compound; space group; system; method; remark; change in relaxed cleavage energy per arsenic atom (energy of segregation from the crystal to the cleaved surface, negative means embrittlement) [eV]; relative shift of the relaxed separation work from the pure-crystal value [%]; energy per unit cross-sectional area to cleave into two relaxed surfaces [J/m2]
molybdenum silicide MoSi₂; I4/mmm, No. 139; (001) cleavage through a layer of substitutional As on Si sites, C11b, As areal density 2.44 atoms/nm², i.e. 1 per 4 primitive cells of the cleavage plane, no net charge, cleavage between layers separated by 1.33 Å, symmetric Si termination; PBEsol on rescaled r2SCAN geometries; not checked against measurements; -1.54; -11.5; 4.67